Computed values

DFT-PBE run on Sr2Ti2Sb2OF2 (I4/mmm), +1.5% biaxial strain in the (001) plane, other dimensions held finished: DOS near EF (about ±0.2 eV) = 0.414 states/eV per atom, total energy per atom referenced to zero strain = 4.943 meV per atom, average in-plane stress (tensile positive) = 2.737 GPa
DFT-PBEsol run on TiCoCuAl (Pmmm) finished: ΔHf = -0.34 eV per atom